Computed values

crystal, symmetry, system, method, remark, electron band mass [mₑ]
Al₄SeS₃, P-3m1, "P-3m1-type order, 17% pairs of dissimilar atoms", PBE+D3(BJ), -, 0.54
Al₅PAs₄, R3m, biaxially strained by +1% in the (0001) plane, DFT-PBEsol, -, 0.32
SnSi₇C₈, Pm, -, DFT-r2SCAN, -, 0.35
fluorite zirconia, -, at p = 5 GPa, DFT-PBE, -, 0.80
In2AlGaO6, Cm, -, DFT-PBE, -, 0.22
BeHgZn₂Te₄, C2, biaxially strained by +1.6% in the (001) plane, DFT-PBEsol, -, 0.08
Ba2SrSn3O9, P4/mmm, -, vdW-DF-cx, -, 0.15
InAl2As2Sb, Imm2, -1% uniaxial strain along [001], DFT-r2SCAN, -, 0.09
CdMnSe₂, Pm, biaxially strained by +1% in the (100) plane, DFT-PBEsol, -, 0.15
SnSi₄C₅, R3m, "(0001)-plane biaxial strain: +3%, cell clamped out of plane", DFT (LDA), -, 0.35
PbCdTe₂, P3m1, -, WC, -, 0.30
β-cesium tin iodide, -, -, DFT-PBEsol, doubtful: the gap is so narrow that the bands may be inverted, 0.07